Simulation summary

Formula; Symmetry; System; Functional; Remark; log10 of the equilibrium association constant K = [XY]/([X][Y]) in dilute solution at 100 °C (pair and free-solute concentrations per host atom); log10 of the equilibrium association constant K = [XY]/([X][Y]) in dilute solution at 400 °C (pair and free-solute concentrations per host atom)
ruthenium; P63/mmc; substitutional-interstitial Mn-N pair (Mn on the Ru site), supercell size: 96 sites; r2SCAN; "not checked against measurements; the functionals find different magnetic states; only an order of magnitude, with no vibrational entropy"; 8.3; 4.9
Cu; Fm-3m; Co-C pair (Co on Cu's site and interstitial C), 108-site supercell; PBEsol on rescaled r2SCAN geometries; "not checked against measurements; the functionals find different magnetic states; only an order of magnitude, with no vibrational entropy"; 14.3; 8.3